Relaxed structures from a DFT study of cleavage through a sheet of Nb on Ir sites in the (111) plane of Ir (Fm-3m); 3.91 Nb per nm² or 1 per 4 primitive cells of the plane, neutral cell, cut between atomic planes 2.22 Å apart

They can include metastable forms, forms that only their symmetry keeps from distorting, and reference structures, such as a clean host or a free molecule. Many lattices were held, and may come from another functional. Learned potentials proposed many of the starting structures, and made any amorphous part.

A slab (27 Ir and 1 Nb atoms), relaxed in r2SCAN with the first 4 atoms held:
28
Lattice="5.4355 0 0 2.7177 4.7073 0 0 0 25.8" pbc="T T F"
Ir 1.36 0.784 12.907
Ir 4.077 0.784 12.907
Ir 2.718 3.138 12.907
Ir 5.436 3.138 12.907
Ir 1.36 0.784 6.299
Ir 4.077 0.786 6.304
Ir 2.72 3.137 6.304
Ir 5.435 3.137 6.304
Ir 2.719 1.569 8.462
Ir 5.436 1.569 8.462
Ir 4.077 3.922 8.462
Ir 6.795 3.922 8.466
Ir 1.36 2.354 10.674
Ir 4.077 2.353 10.683
Ir 2.718 4.706 10.674
Ir 5.437 4.706 10.674
Ir 2.719 1.569 15.146
Ir 5.435 1.569 15.146
Ir 4.077 3.921 15.146
Ir 6.795 3.922 15.077
Ir 0.009 0.004 17.37
Ir 2.711 0.004 17.37
Ir 1.36 2.344 17.37
Ir 4.077 2.353 17.394
Ir 4.077 0.807 19.528
Ir 2.738 3.126 19.528
Ir 5.416 3.126 19.528
Nb 1.36 0.784 19.619

A periodic cell of the crystal with a sheet of the guest (Ir27Nb), relaxed in r2SCAN:
{"group": "R-3m", "cell": {"a": 5.435, "c": 46.853}, "sites": [["Ir", "6c", 0, 0, 0.143], ["Ir", "6c", 0, 0, 0.2857], ["Ir", "6c", 0, 0, 0.43], ["Ir", "9e", 0, 0.5, 0], ["Ir", "18h", 0.0002, 0.5001, 0.4286], ["Ir", "18h", 0.0004, 0.5002, 0.8571], ["Ir", "18h", 0.0009, 0.5004, 0.2857], ["Nb", "3a", 0, 0, 0]]}
